Computed values

one Au atom on free-standing pristine monolayer 1T-SnS2, where it lands
functional: r²SCAN+rVV10
remark: the spin state depends on the k-mesh
Hirshfeld spin moment of Au: 0.10 μB
total magnetization: 1 μB

Au/1T-HfS2 monolayer with one upper-face S monovacancy (one Au atom, no substrate), relaxed adsorption geometry, approach from above
functional: r²SCAN+rVV10
remark: the spin state depends on the k-mesh
Hirshfeld spin moment of Au: 0.01 μB
total magnetization: 1 μB